Q: What does RPBE give for Ta₅NbN₆ (P6̄2m, hexagonal) (remark: doubtful: it includes the strain energy of another functional's geometry)?
A: The energy of mixing from TaN and NbN in the P-62m structure is -8.222 meV/atom.